[HSE] copper indium diselenide (CuInSe2) (I-42m): cell parameter a = 5.826 Å, lattice parameter c = 12.93 Å, D_calc = 5.090 g/cm³, average nearest-neighbour interatomic distance = 2.365 Å, mean bond length at the In site for 4-fold coordination = 2.629 Å; vs experimental value: CuInSe2 (I-42d): density 5.75 g/cm³
[GGA-PBEsol] Sr3Al2SnGe (Imm2): N(E) within ~0.4 eV of EF = 0.356 states/eV per atom
[GGA-PBEsol] NbV2Ga3F18 (P-1): average nearest-neighbour interatomic distance = 1.903 Å, mean bond length at the Nb site for 6-fold coordination = 1.906 Å
[r²SCAN] Pd6ZnBi (P4/mmm), neutral Bi vacancy, 32-atom cell, from the pure elements: E_f = 2.7 eV
[GGA-PBEsol] SrCaGa4 (F-43m), neutral Sr vacancy, 48-atom cell (remark: doubtful): N(E) within ~0.4 eV of EF = 0.542 states/eV per atom
[DD-RSH-CAM] elpasolite K2LiAlH6, Co_Li, 1 in 4: calculated width of the largest electronic gap close to EF = 3.483 eV, calculated energy of the lowest unoccupied state relative to the highest occupied state = 3.483 eV, net magnetic moment of the simulation cell (spin only) = 2 μB, maximum local spin moment = 1.942 μB
[r²SCAN] CrNi7 (Fm-3m), C_i⁰, 32-atom cell, Ni-rich (remark: doubtful): E_f = 0.7 eV
[DFT-LDA] InAl2P2Sb (I-4m2): calculated smallest valence-to-conduction band gap at the same k-point = 0.853 eV